DFT results

When a Si dangling bond (backed by three C) with added F (charge +2; at the interface; nearest its centre are F at 0.8 Å, Si at 0.8 Å and C at 2.2 Å) in a stack of 4H-SiC(11-20) with an overlayer of SiO$_{2}$ is calculated with PBEsol on HSE06 geometries (remark: atoms' shifts narrowly missed their lab check; one small model of the interface; includes a wider rearrangement of the stack), the defect-induced ΔE$_{B}$(Si 2p) (initial state, one atom 3.1 Å from the defect center, higher of 2 distinct values there) is 1.63 eV, the defect-induced initial-state O 1s core-level shift for one atom 3.1 Å from the defect center is 0.66 eV, the defect-induced initial-state C 1s core-level shift for one atom 3.3 Å from the defect center is 1.45 eV, the initial-state contribution to the defect-induced Si 2p binding-energy shift ΔE$_{B}$ of an individual atom 3.3 Å from the defect center (algebraically lower of 2 distinct shifts at that distance) is 0.69 eV, the defect-induced ΔE$_{B}$(Si 2p) (initial state, one atom 3.3 Å from the defect center, higher of 2 distinct values there) is 1.19 eV and the defect-induced initial-state O 1s core-level shift for one atom 3.3 Å from the defect center is 1.19 eV. When a Si vacancy (charge +1; spin moment 1 μB; 0.6 Å into the Si from the interface; nearest its centre are O at 1.8 Å, Si at 1.8 Å and O at 1.8 Å) in a stack of model 3 of the SiO$_{2}$/Si(001) interface is calculated with PBEsol on HSE06 geometries (remark: atoms' shifts narrowly missed their lab check; one small model of the interface; includes a wider rearrangement of the stack; atoms move off their sites; not converged with the cell's size), the defect-induced initial-state Si 2p core-level shift for one atom 3.9 Å from the defect center is 0.53 eV, the defect-induced initial-state Si 2p core-level shift for one atom 4.0 Å from the defect center is 0.57 eV, the defect-induced initial-state Si 2p core-level shift for one atom 4.1 Å from the defect center is 0.25 eV, the defect-induced initial-state O 1s core-level shift for one atom 4.1 Å from the defect center is 0.36 eV and the defect-induced initial-state Si 2p core-level shift for one atom 4.3 Å from the defect center is 0.89 eV.